First-principles data

At the DFT (r2SCAN) level, neutral Fe on the Co site (FeCo) in Fe₃Co₄Pt [I4/mmm] (cell size N_atoms = 32) shows an average outward relaxation of the first-neighbor shell around the defect of 0.008 Å and a maximum atomic displacement in the host lattice of 0.042 Å.

According to DFT (r2SCAN), a neutral Y vacancy in Y2Au2In [P4/mbm] (30-atom cell) has an average outward relaxation of the first-neighbor shell around the defect of -0.051 Å and a maximum atomic displacement in the host lattice of 0.138 Å.

At the DFT (r2SCAN) level, a neutral missing Cd atom (VCd) in SrPbCdO₂Cl₂ [Cm] (cell size N_atoms = 28) shows an average outward relaxation of the first-neighbor shell around the defect of 0.028 Å and a maximum atomic displacement in the host lattice of 0.253 Å.

At the DFT (r2SCAN) level, a neutral missing Ti atom (VTi) (11-fold site) in Ti₆AuAs₂ [P31m] (cell size N_atoms = 27) shows an average outward relaxation of the first-neighbor shell around the defect of -0.218 Å and a maximum atomic displacement in the host lattice of 2.527 Å.

At the DFT (r2SCAN) level, a neutral Cl vacancy in RbMgIrCl6 [P312] (27-atom cell) shows an average outward relaxation of the first-neighbor shell around the defect of 0.136 Å and a maximum atomic displacement in the host lattice of 0.372 Å.

According to DFT (r2SCAN), a neutral missing Al atom (VAl) (next to 6 Ni) in Hf₂Ni₃CuAl₂ [P3m1] (cell size N_atoms = 32) has an average outward relaxation of the first-neighbor shell around the defect of -0.003 Å and a maximum atomic displacement in the host lattice of 0.046 Å.

According to DFT (r2SCAN), a neutral In vacancy (site 2 of 4) in In2GaAlP4 [Pm] (32-atom cell) has an average outward relaxation of the first-neighbor shell around the defect of -0.081 Å and a maximum atomic displacement in the host lattice of 0.332 Å.

According to DFT (r2SCAN), a neutral missing Au atom (VAu) in AuAg₂In [I4/mmm] (cell size N_atoms = 36) has an average outward relaxation of the first-neighbor shell around the defect of -0.039 Å and a maximum atomic displacement in the host lattice of 0.101 Å.

At the DFT (r2SCAN) level, neutral Sc on the Ir site (ScIr) in B2 ScIr (cell size N_atoms = 32) shows an average outward relaxation of the first-neighbor shell around the defect of 0.099 Å and a maximum atomic displacement in the host lattice of 0.099 Å.

According to DFT (r2SCAN), neutral Si on the Ge site (SiGe) in SnGe₂Si₅ [I4̄2m] (cell size N_atoms = 32) has an average outward relaxation of the first-neighbor shell around the defect of -0.035 Å and a maximum atomic displacement in the host lattice of 0.035 Å.

According to DFT (r2SCAN), a neutral missing Sn atom (VSn) (site 4 of 6) in Sn₃Ge₃Si [Cm] (cell size N_atoms = 42) has an average outward relaxation of the first-neighbor shell around the defect of -0.448 Å and a maximum atomic displacement in the host lattice of 0.546 Å.

According to DFT (r2SCAN), a neutral missing Se atom (VSe) in CdZn₃S₃Se [Pma2] (cell size N_atoms = 32) has an average outward relaxation of the first-neighbor shell around the defect of -0.291 Å and a maximum atomic displacement in the host lattice of 0.963 Å.

According to DFT (r2SCAN), a neutral missing Ni atom (VNi) (next to 2 Au and 6 Sn) in Ni₃Au₂CuSn₆ [P3̄m1] (cell size N_atoms = 36) has an average outward relaxation of the first-neighbor shell around the defect of -0.031 Å and a maximum atomic displacement in the host lattice of 0.048 Å.

According to DFT (r2SCAN), a neutral missing Pd atom (VPd) (next to 10 Pd and 2 Pt) in Pt₂Pd₇ [P3̄1m] (cell size N_atoms = 27) has an average outward relaxation of the first-neighbor shell around the defect of -0.045 Å and a maximum atomic displacement in the host lattice of 0.053 Å.

According to DFT (r2SCAN), a neutral Cu-on-Ag antisite in AgCuAsO4 [I-4] (28-atom cell) has an average outward relaxation of the first-neighbor shell around the defect of -0.206 Å and a maximum atomic displacement in the host lattice of 0.208 Å.

According to DFT (r2SCAN), neutral P on the Cr site (PCr) in CrPd₅P [P4/mmm] (cell size N_atoms = 28) has an average outward relaxation of the first-neighbor shell around the defect of -0.030 Å and a maximum atomic displacement in the host lattice of 0.159 Å.

At the DFT (r2SCAN) level, a neutral missing Nb atom (VNb) (site 2 of 3) in TaNb₅C₃ [R3] (cell size N_atoms = 36) shows an average outward relaxation of the first-neighbor shell around the defect of 0.062 Å and a maximum atomic displacement in the host lattice of 0.081 Å.

At the DFT (r2SCAN) level, a neutral Ta vacancy in TaAl [P63/mmc] (36-atom cell) shows an average outward relaxation of the first-neighbor shell around the defect of -0.019 Å and a maximum atomic displacement in the host lattice of 0.037 Å.

At the DFT (r2SCAN) level, a neutral missing Sc atom (VSc) (next to 3 Pd, 4 Pt and 1 Rh) in Sc₄RhPt₂Pd [R3̄m] (cell size N_atoms = 32) shows an average outward relaxation of the first-neighbor shell around the defect of 0.103 Å and a maximum atomic displacement in the host lattice of 0.133 Å.

At the DFT (r2SCAN) level, neutral La on the Ni site (LaNi) (site 2 of 3) in La₂Ni₄GeSi₃ [P4̄m2] (cell size N_atoms = 30) shows an average outward relaxation of the first-neighbor shell around the defect of 0.396 Å and a maximum atomic displacement in the host lattice of 0.407 Å.

At the DFT (r2SCAN) level, a neutral missing Y atom (VY) (6-fold site) in Y₂SSe₂ [Cmcm] (cell size N_atoms = 30) (remark: doubtful: the cell, or its vacuum, may be too small for this result) shows an average outward relaxation of the first-neighbor shell around the defect of 0.250 Å and a maximum atomic displacement in the host lattice of 0.453 Å.

According to DFT (r2SCAN), a neutral Hf vacancy (next to 8 Zn) in Hf4IrZn3 [Pmmm] (32-atom cell) has an average outward relaxation of the first-neighbor shell around the defect of -0.337 Å and a maximum atomic displacement in the host lattice of 0.394 Å.

According to hybrid DFT (HSE06), a neutral missing Ga atom (VGa) (site 1 of 3) in Sr₃Ga₃N₅ [P1̄] (cell size N_atoms = 44) has an average outward relaxation of the first-neighbor shell around the defect of 0.192 Å and a maximum atomic displacement in the host lattice of 0.383 Å.

According to DFT (r2SCAN), neutral Zr on the Ag site (ZrAg) in Zr₄PtAg [P4/mmm] (cell size N_atoms = 24) has an average outward relaxation of the first-neighbor shell around the defect of 0.007 Å and a maximum atomic displacement in the host lattice of 0.035 Å.